{"formula": "Cl at the Σ9 (221)[1-10] symmetric tilt grain boundary in fcc Cu", "case": "substituting for Cu, 5.21 solute atoms per nm²", "xc": "DFT (r2SCAN)", "remark": "the solute changed the boundary's structure", "shortest Cl-Cu distance [Å]": 2.37, "shortest Cl-Cl distance [Å]": 2.53, "Bader charge of the Cl solute [e]": -0.49, "expansion normal to the boundary, relative to the clean one [Å]": 0.38}